First-principles data

Formula, Case, Method, Remark, Fraction of the conduction band edge state on rhenium [%], Spin splitting at the bottom of the conduction band (E_minority − E_majority) [eV]
2H-WSe2 (P63/mmc) with Re on 3.12% of the W sites (5.0×10²⁰ cm⁻³), "bulk layered crystal, periodic array of neutral dopants, at the undoped r2SCAN+rVV10 lattice, site symmetry mm2, no spin-orbit coupling", TASK on r2SCAN+rVV10 geometries, "not checked against measurements; another form is close in energy, and other methods may prefer it", 8.8, -0.111